Ta2WRe (Fm-3m), pair: Re W
functional: PET-MAD, in a cluster expansion on structures that the potential relaxed and DFT didn't
share of antisites at 1000 K by a learned potential's cluster expansion: 50 %
ordering energy by a learned potential's cluster expansion: -4 meV per atom

MnCoRhSi (F-43m), pair: Co Rh
functional: PET-OMATPES, in a cluster expansion on structures that the potential relaxed and DFT didn't
share of antisites at 1000 K by a learned potential's cluster expansion: 50 %
ordering energy by a learned potential's cluster expansion: -12 meV per atom

Zr₂TiB₆ (P6/mmm), pair: Ti Zr
functional: PET-MAD, in a cluster expansion on structures that the potential relaxed and DFT didn't
share of antisites at 1000 K by a learned potential's cluster expansion: 8.0 %
ordering energy by a learned potential's cluster expansion: 21 meV per atom